Simulation summary

| crystal | symmetry | case | method | result |
|---|---|---|---|---|
| VSnTe₄ (vanadium tin telluride) | P3m1 | spins alternating (0001) planes | PBE+D3(BJ) | atomic volume 27.7 Å³ per atom |
| ZrMoN2 | R-3m | +4.5% shear strain between [0001] and [11-20] | PET-OMat-S (machine-learned potential) | strain-induced change in total energy 13.17 meV atom⁻¹; shear stress 8.420 GPa |
| Mg-Pd-Ni compound Mg₁₀PdNi₃ | P6₃/mmc | - | PBE | enthalpy of formation -0.20 eV atom⁻¹ |
| WMoSe₄ (tungsten molybdenum selenide) | - | two-dimensional structure, +0.75% uniaxial strain in its plane, at right angles to a shortest lattice vector | HSEsol | computed energy band gap 1.96 eV |